Crystal; Space group; Theory; Formation energy [eV per atom]
ZrNbS3; P1; r2SCAN+rVV10; -1.66
ScGaO2; P2_1/c; r2SCAN; -2.73
CoHfSnO6; P-1; r2SCAN+U+rVV10; -2.19
CoAlB; Pnma; r2SCAN; -0.29